First-principles data

Compound & Symmetry & Case & Theory & Remark & Result \\
\hline
Mo$_{2}$WSe$_{6}$ & Cm & - & PET-OMat-S+D3(BJ) (machine-learned potential) & - & mean atomic volume 20 Å3/atom \\
MgAg$_{2}$GeSe$_{4}$ & I$\bar{4}$ & +0.8% uniaxial strain along [100] & PET-MAD-S 1.6 (machine-learned potential) & - & mean atomic volume 26 Å3/atom \\
Mg3ZnCd & Cm & - & HSE06 & - & electronic density of states near the Fermi level (within about 0.4 eV) 0.281 states/eV per atom; highest zone-center phonon frequency of the computed cell 283.9 cm^-1 \\
In$_{3}$Ga$_{3}$NPSb$_{4}$ & Pmm2 & - & LAK & - & computed band-gap energy 0.0 eV \\
Sr4TeSe3 & R-3m & on the lattice of Ba4TeSe3 & RS-DDH & - & computed band-gap energy 3.1 eV \\
AlB$_{2}$N$_{3}$ & Cm & - & r2SCAN+rVV10 & - & computed band-gap energy 3.3 eV \\
Ru$_{2}$Al$_{2}$Ge & P$\bar{3}$m1 & - & BEEF-vdW & - & electronic density of states near the Fermi level (within about 0.2 eV) 0.530 states/eV per atom \\
inverse perovskite La$_{3}$InO & - & +2.25% uniaxial strain along [110], other dimensions held & SevenNet-l3i5 (machine-learned potential) & - & E$_{strained}$ − E$_{unstrained}$ 3.430 meV/atom; applied uniaxial stress (σ > 0 for tension) 1.760 GPa \\
Ir6SnPb5 & R32 & - & PET-OMAD-S (machine-learned potential) & - & Hill shear modulus 40.76 GPa; E$_{Hill}$ 111.5 GPa; highest zone-center phonon frequency of the computed cell 177.7 cm^-1; excess enthalpy over a mechanical mixture of P63/mmc IrSn and P63/mmc IrPb 2.705 meV/atom; ν$_{VRH}$ 0.367; polycrystalline longitudinal sound velocity 3.532 km s⁻¹ \\
Ru$_{7}$Al & P$\bar{6}$m2 & - & r²SCAN & - & mean atomic volume 14 Å3/atom \\
CuSnAs & P6$_{3}$mc & - & HSEsol & - & mean atomic volume 22 Å3/atom \\
Mg3V2O8 & Cmce & -0.5% biaxial strain in the (001) plane & r²SCAN & without LO-TO splitting & top zone-centre optical mode 930 cm^-1 \\
ZrV$_{2}$C & Cmcm & - & optB88-vdW & - & E$_{form}$ -0.4 eV/atom \\
GaNbO$_{4}$ & F$\bar{4}$3m & - & HSE06 & doubtful & hole effective mass (harmonic mean over directions) 3.782 m₀ \\
Ta$_{4}$ZnGeC$_{2}$ & P$\bar{6}$m2 & - & PET-OMAD-S (machine-learned potential) & - & E$_{form}$ -0.5 eV/atom \\
La$_{6}$Al$_{3}$Zn$_{2}$Cd & Cmmm & - & r²SCAN & - & E$_{form}$ -0.4 eV/atom \\
Ti$_{3}$Co$_{2}$Cu$_{3}$ & P$\bar{6}$2m & - & PET-OMat-S (machine-learned potential) & - & E$_{form}$ -0.2 eV/atom \\
MgScCuAg$_{3}$ & R3m & - & HSE06 & - & mean atomic volume 18 Å3/atom \\
RbLaSe2 & R-3m & - & PBEsol & - & Hill shear modulus 19.86 GPa; E$_{Hill}$ 50.02 GPa; elastic tensor component C$_{11}$ 67.06 GPa; elastic tensor component C$_{12}$ 20.51 GPa; elastic tensor component C$_{13}$ 21.46 GPa \\
LaLu3S4TeSe & P1 & - & PET-OMAD-S (machine-learned potential) & - & E$_{form}$ -1.8 eV/atom \\
AgGa$_{3}$As$_{2}$Se$_{2}$ & P$\bar{4}$m2 & +2.4% biaxial strain in the (110) plane, other dimensions held & PBEsol & without LO-TO splitting & top zone-centre optical mode 257 cm^-1 \\
YCrO3 & R-3c & - & PET-OMat-S (machine-learned potential) & not the ground state; without LO-TO splitting & top zone-centre optical mode 684 cm^-1 \\
RbCl$_{2}$ & I4/mmm & on the lattice of CsCl2 & r2SCAN+D4 & - & static dielectric constant ε$_{0}$ 9 \\
V$_{2}$MoO$_{8}$ & Cmm2 & +1% biaxial strain in the (001) plane & HSE12 & - & computed band-gap energy 2.5 eV \\